First-principles data

gas-phase reaction GeH<sub>3</sub>F + HF → GeH<sub>2</sub>F<sub>2</sub> + H<sub>2</sub>; CCSD(T)//ωB97X-D3(BJ); ΔH<sub>rxn</sub> at 298 K -57.8 kJ mol⁻¹
gas-phase protolysis Cu(acac)2 + (CH3)2NNH2 → Cu(CH3N(CH3)NH)(acac) + Hacac, Hacac: acetylacetone (enol), acac: acetylacetonate; PBE0-D3(BJ)//ωB97X-D3(BJ) (remark: the same calculation in ωB97M-V missed its lab check on transition metals' reaction enthalpies); ΔH<sub>rxn</sub> at 298 K 64.5 kJ mol⁻¹
gas-phase ligand exchange between AlH<sub>2</sub>(CH<sub>3</sub>) and BH<sub>3</sub> to form AlH<sub>3</sub> and BH<sub>2</sub>CH<sub>3</sub>; PBE0-D3(BJ)//ωB97X-D3(BJ) (remark: not checked against measurements); ΔH<sub>rxn</sub> at 298 K -14.1 kJ mol⁻¹
homogeneous gas reaction Pt(CH<sub>3</sub>)<sub>2</sub>(CO)<sub>2</sub> + SiCl<sub>2</sub> → Pt(SiCl<sub>2</sub>CH<sub>3</sub>)(CH<sub>3</sub>)(CO)<sub>2</sub> (bond insertion); CCSD(T)//ωB97X-D3(BJ) (remark: the same calculation in ωB97M-V missed its lab check on transition metals' reaction enthalpies); ΔH<sub>rxn</sub> at 298 K -247.1 kJ mol⁻¹
gas-phase reaction MoCl<sub>2</sub>F<sub>3</sub> + HF → MoClF<sub>4</sub> + HCl; r²SCAN-D4//ωB97X-D3(BJ) (remark: the same calculation in ωB97M-V missed its lab check on transition metals' reaction enthalpies); ΔH<sub>rxn</sub> at 298 K -8.3 kJ mol⁻¹
gas-phase protolysis Ti(N(CH3)2)3Cp + N2H4 → Ti(N(CH3)2)2(NH2NH)Cp + HN(CH3)2; PW6B95-D3(BJ)//ωB97X-D3(BJ) (remark: the same calculation in ωB97M-V missed its lab check on transition metals' reaction enthalpies); ΔH<sub>rxn</sub> at 298 K -10.6 kJ mol⁻¹
gas-phase abstraction SiH(N(CH3)2)3 + CH3 → Si(N(CH3)2)3 + CH4; PW6B95-D3(BJ)//ωB97X-D3(BJ); ΔH<sub>rxn</sub> at 298 K -52.4 kJ mol⁻¹
gas-phase abstraction Cu(P(CH3)3)(acac) + O → Cu(CH3C(O)CHC(CH2)O)(P(CH3)3) + OH, acac: acetylacetonate; ωB97M-V//ωB97X-D3(BJ) (remark: this method missed its lab check on transition metals' reaction enthalpies); ΔH<sub>rxn</sub> at 298 K -33.5 kJ mol⁻¹; Gibbs free energy of reaction at 100 °C and 1 bar -43.0 kJ mol⁻¹; Gibbs free energy of reaction at 200 °C and 1 bar -46.0 kJ mol⁻¹; Gibbs free energy of reaction at 300 °C and 1 bar -49.2 kJ mol⁻¹; Gibbs free energy of reaction at 400 °C and 1 bar -52.4 kJ mol⁻¹